{"compound": "Co_4 cluster adsorbed on Ta(110)", "system": "lowest-lying isomer found, unreacted with the support", "method": "RPBE", "remark": "the same calculation in r2SCAN+rVV10 missed its lab check", "average adatom–adatom binding energy per atom of the cluster, isolated-adatom reference (positive = attractive) [eV]": -0.06, "adatom detachment energy (one atom, final state an isolated adatom) [eV]": 0.01, "formation energy per metal atom (reference: bulk metal) [eV]": 0.04, "binding energy per atom relative to free atoms (positive = bound) [eV]": 4.31, "reaction energy for dissociation into adsorbed fragments of 2 and 2 atoms [eV]": -0.02}